DFT results

## orthorhombic Sr2InGaSe5 in Cmc21
HSE results
calculated bandgap: 2.02 eV

## tetragonal ordered K0.5Na0.5InBr4 in I-4m2
r2SCAN+rVV10 results
NN In–Br separation: 2.51 Å
NN Na–Br separation: 3.16 Å
NN K–Br separation: 3.22 Å

## SrNiGe in Pnma
r²SCAN results
bulk resistivity times mean free path along the axis where the product is largest: 51.8 ×10⁻¹⁶ Ω m²

## orthorhombic SrAl2SiO3N2 in P212121
r²SCAN results
electron occupation of the 2p subshell per nitrogen atom: 4.6
nitrogen 2p band centre (filled states only, valence band top at zero): -2.28 eV